Computed values

triclinic CuAgAl2C2O2Cl8 (P1, No. 1), +0.75% axial strain in the [010] direction by r2SCAN+D3(BJ) → E(ε) − E(0) 0.118 meV per atom, stress along the uniaxial loading direction (positive for tension) 0.212 GPa